First-principles data

According to rev-vdW-DF2, orthorhombic Sr<sub>2</sub>IrAuIn<sub>4</sub> (Amm2, no. 38) has a density of states within about 0.4 eV of the Fermi level of 0.500 states/eV per atom.
According to MACE-MPA-0 (machine-learned potential), monoclinic KRbSn<sub>2</sub>SO<sub>2</sub> (C2/m, no. 12) has a volume of 27.3 Å³/atom.
According to LDA, tetragonal BaZn<sub>3</sub>Ga(100) surface (I4mm, no. 107) (4.5 Å film) has a work function of 3.17 eV.
According to HSE06, tetragonal Hf<sub>3</sub>Nb<sub>2</sub>C<sub>3</sub>N<sub>2</sub>(001) surface (I4/mmm, no. 139) (11.3 Å film) has a work function of 3.50 eV.
At the PBEsol level, V6WO12 (R-3) shows an energy of formation of -2.23 eV/atom.
According to HSE06, tetragonal AgSn<sub>4</sub>Sb<sub>5</sub>(110) surface (I4/mmm, no. 139) (12.0 Å film) (remark: doubtful) has a density of states within about 0.2 eV of the Fermi level of 0.360 states/eV per atom.
At the HSE06 level, the (11-20) surface of HgZn4S3Te2 (R3m) (4.1 Å film) shows an electron affinity of 3.16 eV.
At the HSE06 level, orthorhombic barium orthosilicate (remark: doubtful: it includes the strain energy of another functional's geometry) shows an energy of formation of -3.14 eV/atom. Experiment gives it a formation enthalpy of -2287.8 kJ/mol (298 K).